Hf(CH2)(CH3) adsorbed on Si-terminated HfSi(210) (axes b < c < a) by RPBE//rev-vdW-DF2 (remark: the same calculation in rev-vdW-DF2 missed its lab check) -> E_form (ref. Hf(s), CH₄(g), H₂(g)) 1.99 eV
SiF3 adsorbed on Si-terminated Mo3Si(110) precovered with 14.8 F per nm², 1.35 nm² cell by rev-vdW-DF2 (remark: this method missed its lab check on clean surfaces; the surface itself rearranges; the layer rearranges into a higher form than its reference, and a lower one may exist; the layer has a lower arrangement that the search missed; may include a further rebuilding of the surface) -> energy of formation from HF(g), SiH₄(g) and H₂(g) -3.65 eV, E_ads − E_ads(clean surface), positive if weaker 0.95 eV
N vacancy near the interface of Si₃N₄ on polar GaN surfaces, 0.8 Å into the GaN from interface 2, the N face, (000-1), of GaN against Si3N4, at a site bonded to 3 Ga + 1 Si, Fermi level at the VBM of GaN, against N2 molecules by DFT (r2SCAN) (remark: one site in one model; not converged with the cell's size; not checked against measurements) -> formation energy for a defect charge of -1 5.80 eV, formation energy for a defect charge of -2 8.33 eV, formation energy for a defect charge of -3 11.10 eV
F_O defect in a-Ga-Zn-O (Ga/Zn = 2/1), arithmetic mean of 3 sites, each with 2 Ga and 1 Zn adjacent to the defect anion, EF at the CB edge, μ set by ½F₂ and ½O₂ by hybrid DFT (HSE06) (remark: a learned potential made the glass; not checked against measurements) -> energy of formation for charge state -1 0.19 eV
interstitial O in amorphous In-Ga-Zn oxide (In:Ga:Zn = 3:1:1), at a site where it rests at charge 0 as a peroxide ion, with O bonded to Zn at 1.97 Å, Ga at 2.04 Å, and O bonded to In at 2.09 Å, In at 2.19 Å, Fermi level at the conduction band minimum, against ½O2 by DD-PBE0 (remark: a learned potential made the glass; not checked against measurements, and a related check on crystals missed; one site in one model; includes a lasting rearrangement of the glass) -> energy of formation for charge state -2 -1.01 eV
O at an interstitial site near the interface between (112̄0)-oriented 4H-SiC and its SiO₂ overlayer, 3.5 Å into the amorphous SiO2 from interface 1, bonded to 1 O + 1 Si at charge +1, bonded to 2 Si at charge -2, Fermi level at the VBM of 4H-SiC, against O2 molecules by hybrid DFT (HSE06) (remark: one site in one model; the defect moves or rebonds away from this site; not checked against measurements) -> formation energy for a defect charge of -1 3.22 eV
CH₂CC/Ti₅Si₃(0001) with mixed Si/Ti termination by RPBE//rev-vdW-DF2 (remark: the same calculation in rev-vdW-DF2 missed its lab check; the program warned about an electronic state) -> formation energy with CH₄(g) and H₂(g) as reference states 3.62 eV
atomic Ni adsorbed on Al/Ni-terminated NiAl(110) precovered with 4.3 Al(CH3) per nm², 0.94 nm² cell by r²SCAN+rVV10//rev-vdW-DF2 (remark: the same calculation in rev-vdW-DF2 missed its lab check on clean surfaces) -> formation energy against Ni(s) -0.41 eV, E_ads − E_ads(clean surface), positive if weaker -1.61 eV